- the reaction BH2OC(CF3)(CHC(CF3)(O))* → BHOC(CF3)(CHC(CF3)(O))* + H* on Rh(100): r²SCAN+rVV10//rev-vdW-DF2 (remark: the same calculation in rev-vdW-DF2 missed its lab check; a lower, chelated state may have been missed) transition-state energy relative to the adsorbed reactant 0.00 eV